DFT results

Task: estimate the DFT (r2SCAN) result for Cu3La2Zn5 (P-4m2).
Answer: V/N 18.5 Å³/atom

Q: What does DFT (r2SCAN) give for AgCsO8Tc2 (C2/m)?
A: The V/N is 17.7 Å³/atom.

Task: estimate the DFT (r2SCAN) result for BaSr2Ni (Pnna).
Answer: V/N 44.2 Å³/atom

Q: What does r2SCAN+U give for Fr2PuO2Br4 (P21/c)?
A: The V/N is 35.8 Å³/atom.

Task: estimate the r2SCAN+rVV10 result for Br7Na3Nb (Cm).
Answer: V/N 33.2 Å³/atom

Q: What does DFT (r2SCAN) give for Bi2CdO6Pb (R3)?
A: The V/N is 15.3 Å³/atom.

Task: estimate the DFT (r2SCAN) result for H4K3Rb (I4/mmm).
Answer: V/N 23.8 Å³/atom

Q: What does DFT (r2SCAN) give for Na2MnGeS4 (I-4)?
A: The V/N is 23.6 Å³/atom.